Computed values

K2B2S7 (space group P-1), neutral K vacancy, 44-atom cell / MS1 / total spin magnetic moment of the cell 1.003 μ_B / largest local magnetic moment (spin contribution) 0.068 μ_B
wurtzite-stannite copper zinc germanium sulfide (space group Pmn21, #31), substitutional tungsten impurity at the germanium site, site fraction 1/4 / BLYP / total spin magnetic moment of the cell 2 μ_B / largest local magnetic moment (spin contribution) 1.242 μ_B
1T-HfS2 (space group P-3m1), Mn substituting for Hf, 1 in 9 / PBEsol+SOC / total spin magnetic moment of the cell 3 μ_B / largest local magnetic moment (spin contribution) 2.911 μ_B / magnitude of the largest atomic orbital magnetic moment 0.003 μ_B
Ta2VO6 (space group P42/mnm, #136), substitutional indium impurity at the vanadium site, site fraction 1/4 / PBEsol (remark: not the ground state; doubtful: the moment doesn't fit the electron count, so bands are partly filled on this k-mesh) / total spin magnetic moment of the cell 8.644 μ_B / largest local magnetic moment (spin contribution) 1.915 μ_B
ferroelectric lithium niobate (space group R3c, #161), substitutional tellurium impurity at the lithium site, site fraction 1/8 / HSE06 (remark: doubtful) / total spin magnetic moment of the cell 0.250 μ_B / largest local magnetic moment (spin contribution) 0.479 μ_B
YMnAlS4 (space group Imma), Ge substituting for Al, 1 in 4 / r2SCAN+rVV10 (remark: not the ground state; doubtful: the moment doesn't fit the electron count, so bands are partly filled on this k-mesh) / total spin magnetic moment of the cell 19.32 μ_B / largest local magnetic moment (spin contribution) 4.459 μ_B
Ca2CrPO7 (space group Cm, #8), neutral fluorine at an interstitial site, cell size N_atoms = 33 / WC / total spin magnetic moment of the cell 2 μ_B / largest local magnetic moment (spin contribution) 0.802 μ_B
zinc-blende BeS (space group F-43m), Ir substituting for Be, 1 in 27 / PBEsol / total spin magnetic moment of the cell 3 μ_B / largest local magnetic moment (spin contribution) 1.197 μ_B
CuGa4AlTe8 (space group P-42m, #111), substitutional silicon impurity at the gallium site, site fraction 1/8 / HSE12 (remark: doubtful) / total spin magnetic moment of the cell 0.000 μ_B / largest local magnetic moment (spin contribution) 0.000 μ_B
zinc-blende BeSe (space group F-43m), Fe substituting for Be, 1 in 27 / r2SCAN / total spin magnetic moment of the cell 4.001 μ_B / largest local magnetic moment (spin contribution) 3.378 μ_B
Cu2MnSiSe4 (space group Pmn21), Ga substituting for Si, 1 in 4 / PBEsol / total spin magnetic moment of the cell 19 μ_B / largest local magnetic moment (spin contribution) 4.093 μ_B
Y3CuGeSe7 (space group P63, #173), substitutional manganese impurity at the copper site, site fraction 1/4 / r2SCAN+rVV10 (remark: doubtful: the moment doesn't fit the electron count, so bands are partly filled on this k-mesh) / total spin magnetic moment of the cell 4.5 μ_B / largest local magnetic moment (spin contribution) 4.316 μ_B
K2NiF4-type barium orthostannate, substitutional carbon impurity at the oxygen site (next to 1 Sn), doped with 5% carbon / PBEsol / total spin magnetic moment of the cell 2 μ_B / largest local magnetic moment (spin contribution) 1.150 μ_B
HfTiV2Se8, neutral missing selenium atom (next to 2 Hf and 1 V) in a sheet, cell size N_atoms = 36 / r2SCAN (remark: doubtful) / total spin magnetic moment of the cell 8.007 μ_B
magnesium metagermanate ilmenite, substitutional ruthenium impurity at the germanium site, site fraction 1/8 / PBEsol / total spin magnetic moment of the cell 1.999 μ_B / largest local magnetic moment (spin contribution) 1.445 μ_B
1T-hafnium diselenide, substitutional ruthenium impurity at the hafnium site, doped with 25% ruthenium / LDA (remark: doubtful) / total spin magnetic moment of the cell 0.499 μ_B / largest local magnetic moment (spin contribution) 0.305 μ_B
Ca2LaTaN4 (space group Pmn21), neutral N vacancy (site 2 of 3), 32-atom cell / r2SCAN / total spin magnetic moment of the cell 1 μ_B / largest local magnetic moment (spin contribution) 0.093 μ_B
BaSr2O (space group Fd-3m, #227), neutral oxygen interstitial, cell size N_atoms = 32 / r2SCAN+rVV10 (remark: doubtful: the moment doesn't fit the electron count, so bands are partly filled on this k-mesh) / total spin magnetic moment of the cell 4.75 μ_B / largest local magnetic moment (spin contribution) 0.644 μ_B
Cs6OTe2 (space group Fm-3m, #225), substitutional arsenic impurity at the tellurium site, doped with 25% arsenic / HSE06 / total spin magnetic moment of the cell 1 μ_B
R-phase bismuth ferrite, substitutional rhenium impurity at the iron site, site fraction 1/8 / r2SCAN (remark: doubtful: the moment doesn't fit the electron count, so bands are partly filled on this k-mesh) / total spin magnetic moment of the cell 2.381 μ_B / largest local magnetic moment (spin contribution) 3.865 μ_B
PtAgF4 (space group Fmmm, #69), substitutional cobalt impurity at the platinum site, site fraction 1/4 / HISS (remark: doubtful: it relaxed to a cell whose proportions differ from the given one's by over 8%) / total spin magnetic moment of the cell 5 μ_B / largest local magnetic moment (spin contribution) 1.824 μ_B
beta-Al2TiO5 (space group Cmcm), Ni substituting for Al, 8.33% Ni / r2SCAN (remark: doubtful: the run may have ended in a false, metastable or unconverged electronic or spin state) / total spin magnetic moment of the cell 3 μ_B / largest local magnetic moment (spin contribution) 2.004 μ_B
VSn4S5Se5 (space group P3m1), neutral Sn vacancy (site 3 of 4), 45-atom cell / HSEsol (remark: doubtful: the run may have ended in a false, metastable or unconverged electronic or spin state) / total spin magnetic moment of the cell 3.009 μ_B
wolframite-type InVO4 (space group P2/c), Ca substituting for In, 1 in 4 / PBEsol+U / total spin magnetic moment of the cell 1 μ_B / largest local magnetic moment (spin contribution) 0.203 μ_B